{"compound": "KAlAs₂S₅", "space_group": "P1, No. 1", "system": "Ge_{As} center", "method": "derived from HSE06, and from the study of a defect (r2SCAN, against HSE06's band edges, with one trapped carrier's self-interaction removed)", "depth of the dopant acceptor level from the nearest band edge [eV]": 1.24}
{"compound": "Ba₈La₆H₃₂Se", "space_group": "R-3, No. 148", "system": "K_{Ba} center", "method": "derived from HSE06, and from the study of a defect (r2SCAN+rVV10, against HSE06's band edges)", "depth of the dopant acceptor level from the nearest band edge [eV]": 1.50}
{"compound": "Sc2Sn3Cl12", "space_group": "Pm", "system": "In on Sn's site", "method": "derived from HSE06, and from the study of a defect (r2SCAN+rVV10, against HSE06's band edges)", "depth of the dopant acceptor level from the nearest band edge [eV]": 1.70}
{"compound": "Ba2MgH6", "space_group": "Fm-3m", "system": "Cs on Ba's site", "method": "derived from HSE06, and from the study of a defect (r2SCAN+rVV10, against HSE06's band edges)", "depth of the dopant acceptor level from the nearest band edge [eV]": 1.32}
{"compound": "Nd6Dy9H4O15F11", "space_group": "Cm", "system": "Ca on Dy's site", "method": "derived from HSE06, and from the study of a defect (r2SCAN, against HSE06's band edges)", "remark": "4f levels left out", "depth of the dopant acceptor level from the nearest band edge [eV]": 2.62}